Computed values

Rb2NaInCl6 (space group Fm-3m); HSEsol; computed band gap: 4.5 eV